AlSi2C2N (space group Cmc21)
functional: DD-RSH-CAM
computed energy gap: 4.49 eV

CaY2Ir2GeSi2 (space group Cmcm)
functional: r2SCAN
computed energy gap: 0.00 eV

Ac2BeO4 (space group P21/c)
functional: HSE06
computed energy gap: 5.61 eV

MgZn7Ge4O16 (space group P2/m)
functional: r2SCAN
computed energy gap: 2.32 eV

Mg3Hf2Ta2N8 (space group C2/m)
functional: HSE06
computed energy gap: 1.30 eV

Cs2W3O8F4 (space group C2)
functional: r²SCAN+rVV10
computed energy gap: 3.17 eV

SnS (space group Pca21)
functional: DD-RSH-CAM with spin-orbit coupling
computed energy gap: 1.28 eV
lab value: SnS (orthorhombic, Pnma): band gap 1.09 eV (300 K)

Cs20Li2Cu8GeNb8MoTe40 (space group C2)
functional: r2SCAN
computed energy gap: 0.52 eV

KTi2S4 (space group P21/m)
functional: r2SCAN
computed energy gap: 0.00 eV

Sr2Hg5In (space group Pmmn)
functional: r2SCAN
computed energy gap: 0.00 eV

ThMo2 (space group Fd-3m)
functional: PBEsol
computed energy gap: 0.00 eV

NaCa2ScSb2N6 (space group C2/m)
functional: r²SCAN+rVV10
computed energy gap: 2.22 eV